Computed values

Bi2OF4 (space group No. 15); r2SCAN meta-GGA; highest polar LO phonon frequency: 529 cm-1
Y2Si2O7 (space group Pnma); r2SCAN meta-GGA; highest polar LO phonon frequency: 1075 cm-1
ZrSe2 (space group P21/m); r2SCAN meta-GGA; highest polar LO phonon frequency: 261 cm-1
Y(SeO3)F (space group No. 11); r2SCAN meta-GGA; highest polar LO phonon frequency: 905 cm-1